First-principles data

compound, symmetry, case, method, remark, result
monoclinic HfO2, P21/c, "Si on Hf's site next to Sr on Hf's site, charge -2, C1 symmetry, atom: the defect's Si, with 4 O as neighbours", DFT (r2SCAN), -, largest wavenumber from the one-atom partial Hessian (rest of the lattice frozen) 637 cm^-1; single-atom vibrational frequency along the axis of intermediate stiffness with all other atoms frozen 611 cm^-1; single-atom vibrational frequency in the softest direction with all other atoms frozen 557 cm^-1
[VO₂(H₂O)₄]⁺(aq) + C₂H₄O₂(aq) ⇌ [VO₂(C₂H₄O₂)(H₂O)₃]⁺(aq) + H₂O, -, "ligand, in any protonation state: acetate", PBE0-D3(BJ)/SMD//B3LYP-D4 with 12 explicit outer waters, "not checked against measurements, and ωB97M-V/SMD's mean absolute error on binding constants is 1.8 log units", log10(Keq) at T = 25 °C -0.3
gas-phase dissociation nOctSH⁺ → CH3CH2CH2CH2CH2CH2CH2CHSH⁺ + H, -, parent molecule: 1-octanethiol, ωB97M-V//ωB97X-D3(BJ), not checked against measurements, 0 K dissociation energy 1.87 eV
non-crystalline In-Zn oxide of metal composition In:Zn = 1:3, -, "O atom (bonded to 4 Zn; 2.83 Å from the defect) at an O vacancy holding one H (charge -1; as H on metal; the missing O was bonded to 1 In and 3 Zn; nearest metals Zn at 1.5 Å, Zn at 1.8 Å, In at 2.0 Å, Zn at 2.5 Å and Zn at 3.1 Å)", DFT (r2SCAN), "such values missed their lab check; a learned potential made the glass; it may ionize in a larger cell; metals trap two of the electrons, and in HSE06 such forms are almost never as stable as charge +1", ¹⁷O quadrupole coupling constant (C_Q) -1.32 MHz; asymmetry parameter of the nuclear quadrupole interaction 0.55
amorphous Si₃N₄ with 4.3 NH₂ and 4.3 NH per 100 Å² of surface, -, "MoO2Br2 adsorbed on a full inhibitor layer of acetic acid (bound by AcOH + NH2* → C2H3O2* + NH3; 4.3 per nm²), less one molecule per cell,, supercell area of 1.16 nm²", transition-state theory on HSE06-D3(BJ)//r2SCAN+rVV10, not checked against measurements; one patch of a glass that a learned potential made; the slab has a lower form; with estimated vibrations, Arrhenius activation energy of molecular desorption at 400 °C 1.49 eV; decadic logarithm of the molecular desorption rate constant in s⁻¹ at 250 °C 3.5; decadic logarithm of the molecular desorption rate constant in s⁻¹ at 400 °C 6.7; decadic logarithm of the molecular desorption rate constant in s⁻¹ at 550 °C 8.7
PbSe, Fm-3m, slip by 1/6[-1-12] on (111), DFT (r2SCAN), "not checked against measurements; the crystal is soft or unstable, so it depends on the cell's height", "γus (normal relaxation only) 295 mJ/m²; u_max/u_slip on the γ-line, with relaxation only perpendicular to the slip plane 0.76; maximum restoring stress, relaxation along the plane normal only 2.66 GPa; generalized stacking fault energy (GSFE) at the end of the slip path, relaxed only normal to the fault plane 281 mJ/m²"
SiH3SiH2 adsorbed on Si-terminated NiSi2(111), -, -, rev-vdW-DF2, this method missed its lab check, formation energy w.r.t. SiH₄(g) + H₂(g) -0.72 eV
Zr₅Sn₃Se (zirconium tin selenide), #193, DFT-r2SCAN optimised crystal structure, r2SCAN + Boltzmann transport with a constant mean free path, not checked against measurements, "three-axis average of the transverse orbital MR at a field-mean free path product of 100 T nm 2.7 %; three-axis average of the transverse orbital MR at a field-mean free path product of 1000 T nm 68 %; relative resistivity change from orbital motion in a longitudinal magnetic field, averaged over three axes at Bℓ = 100 T nm 1.2 %; relative resistivity change from orbital motion in a longitudinal magnetic field, averaged over three axes at Bℓ = 1000 T nm 26 %"
non-crystalline In-Zn oxide of metal composition In:Zn = 1:1, -, "O atom (bonded to 3 In and 1 Zn at 2.06 to 2.30 Å), melt-quench model no. 3, without defects", HSE06 on r2SCAN geometries, such values missed their lab check; a learned potential made the glass, ¹⁷O quadrupole coupling constant (C_Q) -3.02 MHz
BCl adsorbed on W(110), -, -, rev-vdW-DF2, -, minimum adsorbate–surface B–W distance 2.21 Å; intra-adsorbate B–Cl bond length 1.77 Å
Mo/Si-terminated tetragonal MoSi₂(110) with one Si atom 4.5 Å below the surface replaced by Cu, -, -, r2SCAN+rVV10 on rescaled rev-vdW-DF2 geometries, "the same calculation in rev-vdW-DF2 missed its lab check on pure metals; run without spin, though it may be magnetic", substitution energy of Cu for Si relative to bulk Cu and bulk Si 1.87 eV
H2O adsorbed on Rh(211), -, -, optB88-vdW//rev-vdW-DF2, the same calculation in rev-vdW-DF2 missed its lab check, adsorption energy ΔE_ads (exothermic negative) -0.65 eV
reaction step from Zn(C₂H₅)₂F* and MoOF₃* to MoO(C₂H₅)F₃* and Zn(C₂H₅)F* on the Mo(110) facet, -, -, r2SCAN+rVV10//rev-vdW-DF2, "the same calculation in rev-vdW-DF2 missed its lab check; a bond is so stretched that an adsorbate may be little more than its pieces; the barrier may be far too high, as the path may not begin at the reactant's lowest pose; only an estimate, as no saddle converged", "ETS − EIS, with the reactants adsorbed separately as the initial state 1.25 eV"
P21/c phase of ZrO₂, -, "+1% biaxial strain relative to the polar phase's (111) plane, lowest-energy orientation for this phase", DFT (r2SCAN), not checked against measurements, minimum pseudocubic lattice parameter 4.964 Å; length of the middle pseudocubic axis 5.121 Å; longest pseudocubic lattice parameter 5.330 Å
rutile TiO2 with 1 Y for Ti and 1 interstitial Li in 8 formula units, -, "lowest arrangement found, stress-free, space group P1, the ideal rutile cell's axes a ≤ b", DFT (PBEsol), not checked against measurements; undoped rutile TiO2 comes out much too soft; includes local shifts around the defects, average Ti polar off-centering along a 0.045 Å; mean polar off-centring of titanium along the b axis 0.065 Å; average Ti polar off-centering along c 0.020 Å
reaction Al(EtCp)(CH3)* → Al(CH3)* + (EtCp)* on Al/Ni-terminated NiAl(110), -, -, harmonic transition-state theory on rev-vdW-DF2, this method missed its lab check on barriers, "log10 k_fwd (s⁻¹) at 200 °C 8.6; log10 k_fwd (s⁻¹) at 300 °C 9.2; log10 k_fwd (s⁻¹) at 400 °C 9.7; log10(k_rev/s⁻¹) at 300 °C, per site at unit coverages 8.9"
reaction Ru(C2H5)Cp(CO)2* → Ru(CH3CH)Cp(CO)2* + H* on Ru(10-15), -, -, rev-vdW-DF2, -, "length of the breaking C-H bond in the transition state 1.44 Å; modulus of the imaginary harmonic frequency of the transition structure on a rigid slab 612 cm^-1; transition-state net Bader charge of the adsorbate -0.93 e; ZPE correction to Ea,fwd -0.06 eV"
FeB-type TiSi, -, "(011) single crystal, in-plane transport perpendicular to [011̄], fully diffuse surface scattering (p = 0)", r2SCAN + a Boltzmann size-effect model, not checked against measurements; its bulk resistivity comes from a calculation that missed its lab check, thin-film resistivity at 295 K and 5 nm thickness 52.8 μΩ-cm; thin-film resistivity at 295 K and 10 nm thickness 37.5 μΩ-cm; thin-film resistivity at 295 K and 20 nm thickness 29.0 μΩ-cm
aqueous [Al(C2H5NO2)(OH)(H2O)4]²⁺, -, "octahedral, singlet, ligand bound by 1 carboxyl O, protonated at amine N; ligand, in any protonation state: glycinate", ωB97M-V/SMD//B3LYP-D4 with no outer waters, -, IAO net charge q(Al) 1.50 e; intrinsic atomic orbital charge on the glycinate ligand 0.39 e; mean IAO partial charge on the H₂O ligands 0.19 e; hydroxide ligand IAO charge -0.62 e; maximum hydrogen IAO charge 0.449 e
amorphous Al2O3, -, "one Ne atom, at one cell's lowest site, centred 2.58 Å from the nearest atom of the undisturbed glass, closest contact Ne to O 2.65 Å", PBE0-D3(BJ) on r2SCAN+rVV10 geometries, not checked against measurements; a learned potential made the glass, "solution energy (relative to the free gas, negative if bound) 0.15 eV"
ZrCl₄/h-BN (freestanding monolayer), -, "undissociated, 0.74 molecules/nm²", rev-vdW-DF2//r2SCAN+rVV10, not checked against measurements, adsorbate binding energy Eb (more negative = stronger binding) -0.38 eV
the aqueous equilibrium [AlF(H2O)5]²⁺ + F⁻ ⇌ [AlF2(H2O)4]⁺ + H2O, -, -, ωB97M-V/SMD//B3LYP-D4 with no outer waters, this method missed its lab check; the method's mean absolute error on like measurements is 8.1 log units, log10 of the stability constant at 25 °C 23.8; ΔrG° at 25 °C -135.7 kJ/mol
bare Mo(110) versus amorphous SiO2 with 4.1 OH per nm², -, "initial uptake of bis(diethylamino)silane with no inhibitor, precursor at 10 Pa", transition-state theory on r2SCAN+rVV10 (no better than guessing on published processes), "this method missed its lab check on sticking probabilities; first steps on ideal surfaces, not a film's selectivity; one patch of a glass that a learned potential made; the reference surface relaxed to a lower form; the slab has a lower form; this approach missed its lab check on selectivity; uptake on Mo(110) may be too high", log10 of the relative uptake rate on Mo(110) versus SiO₂ at 150 °C 0.3; log10 of the relative uptake rate on Mo(110) versus SiO₂ at 250 °C 1.5; log10 of the relative uptake rate on Mo(110) versus SiO₂ at 350 °C 2.6
oxygen vacancy in amorphous In–Ga–Zn–O (In:Ga:Zn = 4:2:3), -, "EF at CBM, ½O₂ as reference state, 168-atom structure no. 3", DD-PBE0, a learned potential made the glass; not checked against measurements; corrected for the glass's own relaxation, "sum of the lowest formation energy and the long-range migration barrier, charge +2 4.05 eV"
H loss from Si₃H₈* to form SiH₃SiH₂SiH₂* and H* on the Si-terminated (111) facet of C54-type TiSi₂ already bearing 10.3 Cl adatoms per nm², -, A = 1.36 nm², r2SCAN+rVV10//rev-vdW-DF2, "the same calculation in rev-vdW-DF2 missed its lab check on clean surfaces' barriers; the layer has a lower arrangement that the search missed; the surface itself rearranges; counts from the reactant's rearranged layer; the top may be too high, as its layer is in a higher form than the reactant's; may include a further rebuilding of the surface", ETS relative to the gas-phase reactant 1.83 eV
LaPdAs, P63/mmc, r2SCAN structure, r2SCAN with spin–orbit coupling, -, mean Fermi velocity vF 3.64 ×10⁵ m/s
3-atom Sn cluster on the Cu(111) surface, -, unreacted with the surface, RPBE, the same calculation in r2SCAN+rVV10 missed its lab check, energy of the heaped or upright form less the flat-lying form 1.06 eV
Cu_6 supported on non-terminated Si(100) with a p(2×2) buckled-dimer structure, -, unreacted with the surface, rev-vdW-DF2, the same calculation in r2SCAN+rVV10 missed its lab check; an atom lies within the surface, energy of the heaped or upright form less the flat-lying form 0.51 eV
gas-phase dissociative electron attachment e⁻ + c-C5F8 → C5F7 (SMILES F[C]1C(F)=C(F)C(F)(F)C1(F)F) + F⁻, -, parent molecule: octafluorocyclopentene, r2SCAN-D4//ωB97X-D3(BJ), not checked against measurements, thermochemical threshold Eth(0 K) 1.06 eV
HfN (hafnium nitride), #225, "vacancy-assisted cobalt migration, on the N sublattice, in a pair with one N vacancy", DFT (r2SCAN), -, QTAIM charge of Co in the ground-state configuration -2.06 e; μ(Co) in the lowest-energy state 0.0 Bohr magnetons; relaxation volume Ω_rel of the lowest-energy state 9.8 Å³; closest Co-Hf contact in the lowest-energy structure 2.32 Å
gas-phase ion-pair formation e⁻ + Mg(OEt) → Mg⁺ + OEt⁻ + e⁻, -, -, B2GP-PLYP-D3(BJ)//ωB97X-D3(BJ), not checked against measurements, thermochemical threshold Eth(0 K) 8.48 eV
gaseous NbF5(AsH3), -, name: (arsine)pentafluoroniobium, ωB97M-V//ωB97X-D3(BJ), not checked against measurements, first vertical ionization energy 11.55 eV; adiabatic ionization potential (cation consists of loosely bound fragments) 9.55 eV; EA_vert 0.93 eV; adiabatic electron affinity EA_ad 1.79 eV; anion vertical detachment energy 2.45 eV